Calculated properties

compound, symmetry, functional, undoped c-axis Seebeck coefficient at 300 K [μV/K], undoped c-axis Seebeck coefficient at 600 K [μV/K], undoped c-axis Seebeck coefficient at 900 K [μV/K]
Ag2 Cd1 Se2 Sn1 Te2, No. 42, HSE06 with spin–orbit coupling, -458, -264, -206